Cr3TeSe8 (space group P-3m1) by rev-vdW-DF2 => theoretical energy band gap 0.00 eV
BeTlBr3(001) slab (space group #12), 5.4 Å slab by HISS+SOC => theoretical energy band gap 4.77 eV
ordered SnS0.2Te0.8 (space group #166) by DFT-HSE06 => theoretical energy band gap 0.00 eV
YSeF(10-10) slab (space group #194), 7.0 Å slab by DFT-HSE06 => theoretical energy band gap 3.42 eV
Cu4Li3 (space group #12) by DFT-HSE06 => theoretical energy band gap 0.00 eV
In4GeS3 (space group #59) by DFT-HSE06 => theoretical energy band gap 0.00 eV
Heusler UNi2In by HSE12 => theoretical energy band gap 0.00 eV [measured: band gap 0 eV (MnCu2Al type, a metal, no gap)]
ordered Rb0.5Na0.5PbAs (space group #8) by DFT-HSE06 => theoretical energy band gap 0.51 eV